solid Ir2(C14H18)(CO)4 (C14H18 has SMILES CC1=C(C)C2=C(C)C(C)=C(C)C2=C1C), molecular crystal, space group P21/c, Z = 4 in the primitive cell by rev-vdW-DF2 => density 2.516 g/cm³, lattice constant along the unique axis 10.808 Å
monoclinic (P21/c) HfO2 with Te on 12.5% of the cation sites, stress-free, one quasi-random Hf28Te4O64 cell by r²SCAN+rVV10 => density 9.648 g/cm³, effective polar phonon frequency 313 cm-1
Ce-doped polar orthorhombic (Pca2_1) HfO$_{2}$ with Ce on 12.5% of cation sites, the dopants filling adjacent cation planes normal to the polar phase's c axis in turn, Hf$_{28}$Ce$_{4}$O$_{64}$ supercell, zero stress by r²SCAN+rVV10 => density 10.008 g/cm³, effective polar phonon frequency 292 cm-1
rhodium aluminide (Pm$\bar{3}$m, #221), Cu randomly substituted for Al, c = 6.1/100 per lattice site, or 12% relative to Al sites only by PBEsol => density 8.55 g/cm³, volume change from the perfect crystal with as many sites (uncertain by 0.5 points or more) -0.5 %
tetragonal (P42/nmc) Hf0.5Zr0.5O2 with Er on 6.25% of the cation sites and compensating vacancies on 1.56% of the O sites, clamped to the polar phase's (111) plane at -2% biaxial strain, in its own lowest orientation, one quasi-random Hf15Zr15Er2O63 cell by r²SCAN+rVV10 (remark: the tetragonal cell is distorted, and is tetragonal only on average) => density 8.362 g/cm³, effective polar phonon frequency 242 cm-1
tungsten disilicide (I4/mmm, #139), site-exchange disorder, S$_{LRO}$ = 0.50, versus 1 for the ordered crystal and 0 for random site occupancy by PBEsol (remark: the lattice partly rebuilt itself on relaxing; a cell changed shape, which a film might not allow) => density 9.35 g/cm³, volume change from the perfect crystal with as many sites (uncertain by 0.5 points or more) 6.5 %
wurtzite AlN doped with 33.3% La on the cation sites, (0001) layer biaxially strained by -2%, one Al$_{32}$La$_{16}$N$_{48}$ quasirandom cell, no configurational averaging by r²SCAN+rVV10 => density 4.989 g/cm³, effective polar phonon frequency (perpendicular to c) 417 cm-1, effective polar phonon frequency (along c) 395 cm-1
tetragonal (P42/nmc) HfO2 with Al on 12.5% of the cation sites and compensating vacancies on 3.12% of the O sites, clamped to the polar phase's (111) plane at +2% biaxial strain, in its own lowest orientation, one quasi-random Hf28Al4O62 cell by r²SCAN+rVV10 (remark: the tetragonal cell is distorted, and is tetragonal only on average) => density 9.481 g/cm³, effective polar phonon frequency 262 cm-1
tetragonal (P42/nmc) Hf0.5Zr0.5O2 with Mg on 3.12% of the cation sites and compensating vacancies on 1.56% of the O sites, clamped to the polar phase's (111) plane at +3% biaxial strain, in its own lowest orientation, one quasi-random Zr16Hf15MgO63 cell by r²SCAN+rVV10 (remark: the tetragonal cell is distorted, and is tetragonal only on average) => density 7.870 g/cm³, effective polar phonon frequency 255 cm-1
solid Zn(C9H16NO)2 (C9H16NO has SMILES CCCCN=C(C)C=C(C)[O-]), molecular crystal, space group P$\bar{1}$, Z = 2 in the primitive cell by rev-vdW-DF2 => density 1.316 g/cm³, lowest optical phonon wavenumber at Γ 38 cm-1
nickel monosilicide (Pnma, #62), C atoms dispersed at random in the lattice interstices, 6.2 per 100 host sites, initial site from a DFT search by PBEsol (remark: the interstitials may not be on their most stable site; a cell changed shape, which a film might not allow; not fully relaxed) => density 5.94 g/cm³, volume change from the perfect crystal with as many sites (uncertain by 0.5 points or more) 4.3 %
HfO$_{2}$:Fe (18.8 cat%) in the monoclinic P21/c phase with compensating V_O on 4.69% of sites, σ = 0, single SQS configuration, Hf$_{26}$Fe$_{6}$O$_{61}$ by r²SCAN+rVV10 (remark: an electronic state is unsure) => density 9.148 g/cm³, effective polar phonon frequency 337 cm-1
nickel disilicide (Fm$\bar{3}$m, #225), C randomly substituted for Si, c = 5.8/100 per lattice site, or 9% relative to Si sites only by PBEsol (remark: many defects may have changed form on relaxing) => density 4.89 g/cm³, volume change from the perfect crystal with as many sites (uncertain by 0.5 points or more) -2.9 %
monoclinic (P21/c) ZrO2 with Ba on 6.25% of the cation sites and compensating vacancies on 3.12% of the O sites, stress-free, one quasi-random Zr30Ba2O62 cell by r²SCAN+rVV10 => density 5.865 g/cm³, effective polar phonon frequency 333 cm-1
yttrium-doped tetragonal HfO$_{2}$ (P42/nmc), 6.25% of cation sites, with O vacancies on 1.56% (compensating) plus 1.56% (uncompensated) of O sites, σ = 0, single SQS configuration, Hf$_{30}$Y$_{2}$O$_{62}$ by r²SCAN+rVV10 (remark: the tetragonal cell is distorted, and is tetragonal only on average; the atoms moved further after the cell was relaxed, which leaves some stress) => density 10.224 g/cm³, effective polar phonon frequency 234 cm-1
tetragonal (P42/nmc) Hf0.5Zr0.5O2 with Al on 6.25% of the cation sites and compensating vacancies on 1.56% of the O sites, stress-free, one quasi-random Hf15Zr15Al2O63 cell by r²SCAN+rVV10 (remark: the tetragonal cell is distorted, and is tetragonal only on average) => density 8.018 g/cm³